r²SCAN gives Zr<sub>4</sub>CuInN<sub>2</sub> (P-6m2, #187) an average net Bader charge per Zr atom of 1.55 e, an average net Bader charge per Cu atom of -1.32 e, an average net Bader charge per In atom of -0.96 e and an average net Bader charge per N atom of -1.97 e.

r2SCAN+U predicts that Na<sub>2</sub>NiMn<sub>2</sub>O<sub>6</sub> (C2/m, #12) has a spin splitting between the valence band edges of 0.54 eV and a fully spin-polarised energy range at the bottom of the conduction band of 0.89 eV.

r2SCAN+U gives trititanium pentoxide (Cmc2<sub>1</sub>, #36) a separation of the two highest valence bands in the VBM spin channel of 0.00 eV.

r²SCAN predicts that PtAu<sub>3</sub> (C2/m, #12) (remark: metallic, and in good metals electrons carry most of the heat) has a ratio of bulk modulus to shear modulus of 7.15, a longitudinal speed of sound of 3.32 km s⁻¹, a shear-wave speed c<sub>s</sub> of 1.14 km s⁻¹, a mean acoustic wave velocity of 1.30 km s⁻¹, a Debye temperature of 150 K and a lower limit of lattice thermal conductivity of 0.47 W/(m K).

r2SCAN+rVV10 predicts that TcOF4 (P63/m) has a hull distance of 13 meV per atom, an atomisation energy per atom of 4.32 eV per atom and a density of 3.55 g/cm3. Experimentally, it has a density of 3.42 g/cm³ (single crystal, trimeric form, X-ray density, X-ray diffraction).

r²SCAN gives Mg<sub>3</sub>Rh<sub>4</sub>Al (P4/mmm, #123) an imaginary part of the dielectric constant due to interband transitions at 3 eV of 8.9 and an imaginary part of the dielectric constant due to interband transitions at 5 eV of 5.1.

r²SCAN gives V4MnRu5 (P4/mmm) a bulk modulus K of 233 GPa.

r²SCAN predicts that CaRu<sub>2</sub>Zn<sub>2</sub>B (P4/mmm, #123) has a real part of the dielectric constant at a wavelength of 633 nm of 6.3 and a dielectric loss factor ε″ at 633 nm wavelength of 9.3.

r²SCAN predicts that Sr<sub>2</sub>MnRh<sub>3</sub>Ge<sub>4</sub> (P-4m2, #115) has an occupation n_3d per Mn atom of 5.6, an occupied Mn 3d band centre relative to E<sub>F</sub> of -3.05 eV, an occupation n_4d per Rh atom of 8.5, an occupied Rh 4d band centre relative to E<sub>F</sub> of -2.61 eV, an occupation n_4s per Ge atom of 1.5 and an occupied Ge 4s band centre relative to E<sub>F</sub> of -8.92 eV.

r²SCAN predicts that Sc<sub>2</sub>Co<sub>2</sub>Sn (Immm, #71) has a reflectivity at 450 nm of 51 %, a reflectivity at 550 nm of 51 %, a reflectivity at 633 nm of 52 % and a reflectivity at 650 nm of 53 %.

r2SCAN+U predicts that Na<sub>3</sub>NiO<sub>3</sub> (P-1, #2) has an AFM–PM transition temperature T<sub>N</sub> of 13 K, a MFA critical temperature T<sub>c</sub> of 68 K and a Curie–Weiss temperature of 49 K.

r²SCAN predicts that Sc3Pd2Ga3 (P-62m) has a bare plasma frequency ω<sub>pl</sub> of 4.02 eV, a square root of the mean-square Fermi velocity of 4.48 ×10⁵ m/s, a resistivity–mean free path product (ρλ) of 14.9 ×10⁻¹⁶ Ω m², a lowest plasma frequency ω<sub>p</sub> of 2.83 eV, a largest principal plasma frequency of 5.70 eV and a ρλ product along the best axis of 7.98 ×10⁻¹⁶ Ω m².

r²SCAN predicts that La<sub>2</sub>MgCu<sub>3</sub>Zn<sub>4</sub> (P-4m2, #115) has a d<sub>NN</sub>(Cu–Zn) of 2.52 Å, a d<sub>NN</sub>(Mg–Zn) of 2.65 Å and a d<sub>NN</sub>(La–Cu) of 3.14 Å.

r²SCAN predicts that Ra3HgGe2O8 (P-3m1) has a mean atomic volume of 17.0 Å³ per atom.

r²SCAN gives NbPt<sub>9</sub>Zn<sub>2</sub> (P4/mmm, #123) a mean atomic volume of 15.1 Å³ per atom.

r²SCAN gives V-phase Nb<sub>4</sub>Ni<sub>4</sub>Si<sub>7</sub> an average net Bader charge per Nb atom of 0.98 e, an average net Bader charge per Ni atom of -0.62 e and an average net Bader charge per Si atom of -0.20 e.